Within GGA-PBE, Al2TaVO8 in P2 is found to have a mean electron effective mass of 2.93 electron masses.
hafnium(IV) nitride in I-43d was studied in r²SCAN, where its lattice constant a equals 7.534 Å, its density equals 9.189 g/cm³ and its mean distance to the nearest neighbour equals 2.047 Å. In the lab, Hf3N4 (cubic (c-Hf3N4), I-43d) shows a density of 13.06 g/cm³.
InGa$_2$AlO$_6$ in Cm (-1.5% biaxial strain in the (010) plane) was studied in GGA-PBEsol, where its longest distance from O to its first shell of neighbours equals 2.143 Å and its strain normal to the (010) plane equals 0.957 %.
Within HSE, Na2Ge2Se5 in Cmcm (-0.8% uniaxial strain along [010]) is found to have a calculated smallest direct gap of 2.689 eV.
GePb$_2$C$_2$Sn in Imm2 was studied in GGA-PBE, where its calculated band gap equals 0.00 eV.
BaCaMn$_2$O$_6$ in P4/mmm was studied in GGA-PBE (remark: not the ground state), where its net magnetic moment equals 0.60 μB per atom.
Mn$_2$FeCo$_9$ in P4/mmm was studied in GGA-PBEsol (remark: doubtful: it includes the strain energy of another functional's geometry), where its formation energy equals 0.10 eV per atom.
NbHfCSn in R3m (at 1 GPa) was studied in GGA-PBEsol, where its density of states within about 0.2 eV of the Fermi level equals 0.525 states/eV per atom and its mean Fermi velocity equals 2.786 10⁵ m/s.